First-principles data

DFT-r2SCAN predicts that interstitial O near the interface of Al2O3 on Al0.25Ga0.75N(0001) (0.5 Å into the Al0.25Ga0.75N from interface 1, the Ga face, (0001), of Al0.25Ga0.75N against Al2O3, bonded to 1 Al + 3 Ga at charge +2, bonded to 1 Al + 2 Ga at charge -2) (remark: one site in one model; shallow levels aren't counted; includes a wider rearrangement of the stack; the defect moves or rebonds away from this site; its depth differs with its charge) has an equilibrium charge state with EF = E_VBM of Al₀.₂₅Ga₀.₇₅N of 2 e and a q (EF at Al₀.₂₅Ga₀.₇₅N CBM) of -2 e.